- W3Ir (Pm-3n, no. 223): LAK N(E) within ~0.4 eV of E_F 0.865 states/eV per atom
- B2 IrAl (Pm-3m), Sc substituting for Ir, 12.5% Sc: r2SCAN meta-GGA N(E) within ~0.4 eV of E_F 0.402 states/eV per atom
- Ba2Cu4GeSb3 (P-4m2, no. 115), neutral Cu vacancy (site 3 of 3), 30-atom cell: DFT (PBEsol) N(E) within ~0.4 eV of E_F 0.376 states/eV per atom
- Sr2Zn3Al4Si (P-4m2, no. 115), neutral interstitial Zn, 30-atom cell: AM05 N(E) within ~0.4 eV of E_F 0.317 states/eV per atom
- Pd9CuSn2 (P4/mmm, no. 123): r2SCAN meta-GGA N(E) within ~0.4 eV of E_F 0.738 states/eV per atom
- La6As2P3Se (P-1), Si substituting for As, 1 in 6: r2SCAN meta-GGA (remark: doubtful: the average over energy may be far from the value at the Fermi level itself, and can even change the other way) N(E) within ~0.4 eV of E_F 0.191 states/eV per atom
- Sc8As4S3 (C2/m), Ti substituting for Sc (next to 2 As and 3 S), 1 in 16: DFT (PBEsol) N(E) within ~0.4 eV of E_F 0.429 states/eV per atom
- CaMgAl4 (F-43m, no. 216), substitutional Cd on the Al site, 25% Cd: r2SCAN meta-GGA N(E) within ~0.4 eV of E_F 0.486 states/eV per atom
- Ta10Nb (C2/m): r2SCAN+SOC N(E) within ~0.4 eV of E_F 1.305 states/eV per atom
- ZrTi2V3C6 (C2/m, no. 12), substitutional Mn on the Ti site, 1 in 4: r2SCAN+rVV10 N(E) within ~0.4 eV of E_F 0.405 states/eV per atom, spin polarization P close to the Fermi level -6.56 %, total magnetization of the cell 0.680 μB, largest local spin magnetic moment μ_spin 2.515 μB
- CaMgLa2 (P4/mmm, no. 123), substitutional Ta on the Ca site, 1 in 8: DFT-LDA N(E) within ~0.4 eV of E_F 1.339 states/eV per atom
- La6MnRu11Sb12 (Cmm2, no. 35): r2SCAN+rVV10 N(E) within ~0.4 eV of E_F 0.579 states/eV per atom, spin polarization P close to the Fermi level -6.23 %, largest local spin magnetic moment μ_spin 3.752 μB